Calculated properties

the reaction CHNH2* → CHNH* + H* on Si-terminated PtSi(011) (axes b < a < c); rev-vdW-DF2 (remark: not checked against measurements); ΔE_r (each adsorbed species calculated separately): -0.18 eV